1. Fe2Co3P (P-3m1): r²SCAN energy of formation -0.2 eV per atom
2. orthorhombic KVO3·H2O (Pnma): r²SCAN energy of formation -2.0 eV per atom
3. Zr3N2Se2 (P63/mmc): r²SCAN energy of formation -1.7 eV per atom
4. tetragonal MoAg55Al8 (P4/mmm): revTPSS energy of formation 0.0 eV per atom
5. PrB6 (Pm-3m): r²SCAN energy of formation -0.5 eV per atom
6. RbTlCa6Nb16O32 (P1): GGA-PBEsol energy of formation -2.7 eV per atom
7. orthorhombic Ta7B2C6 (Immm): r²SCAN energy of formation -0.4 eV per atom
8. tetragonal gadolinium orthothiophosphate (I4_1/acd): r²SCAN energy of formation -1.2 eV per atom